DFT results

## β′-MoO3 (P21/c)
r2SCAN+U results
density: 4.47 g/cm³
energy above competing phases: -37 meV/atom
measured: MoO3 (rhombic, Pnma): density 4.7 g/cm³

## Sc₃Zr₂N₄ (R-3m)
DFT (r2SCAN) results
density: 5.23 g/cm³
energy above competing phases: 60 meV/atom
cohesive energy: 6.59 eV/atom
states at Fermi level: 0.32 per eV per atom

## Sc₁₀In₃Te₃ (P-62m)
DFT (r2SCAN) results
density: 5.27 g/cm³
energy above competing phases: 35 meV/atom
cohesive energy: 4.14 eV/atom
states at Fermi level: 0.49 per eV per atom

## Pd₅AlSb (P4/mmm)
DFT (r2SCAN) results
density: 9.82 g/cm³
energy above competing phases: 20 meV/atom
cohesive energy: 4.38 eV/atom
states at Fermi level: 0.15 per eV per atom

## BaMn2Ru4O11 (C2/c)
DFT (r2SCAN) results
density: 6.78 g/cm³
energy above competing phases: 24 meV/atom
cohesive energy: 5.25 eV/atom

## CaRh2Ge2 (I4/mmm)
DFT (r2SCAN) results
density: 7.27 g/cm³
energy above competing phases: -108 meV/atom
cohesive energy: 5.00 eV/atom
states at Fermi level: 0.28 per eV per atom

## CaNb₄O₈ (Cm)
DFT (r2SCAN) results
density: 5.60 g/cm³
energy above competing phases: -8 meV/atom
cohesive energy: 6.76 eV/atom
states at Fermi level: 0.23 per eV per atom

## HoBiS3 (R3c)
DFT (r2SCAN) results
density: 5.96 g/cm³
energy above competing phases: 30 meV/atom

## Os₂Sn₃ (Pbcn)
DFT (r2SCAN) results
density: 12.70 g/cm³
energy above competing phases: 201 meV/atom
cohesive energy: 5.00 eV/atom

## La₄O₄SeS₂ (Amm2)
DFT (r2SCAN) results
density: 5.60 g/cm³
energy above competing phases: 2 meV/atom
cohesive energy: 6.37 eV/atom

## rock-salt SnSb (Fm-3m)
r2SCAN+rVV10 results
density: 7.02 g/cm³
energy above competing phases: 6 meV/atom
cohesive energy: 3.14 eV/atom
states at Fermi level: 0.37 per eV per atom
measured: density 6.94 g/cm³ (B1)

## LaBi₃Ti₃O₁₂ (Pc)
r2SCAN+rVV10 results
density: 7.64 g/cm³
energy above competing phases: -3 meV/atom
cohesive energy: 5.92 eV/atom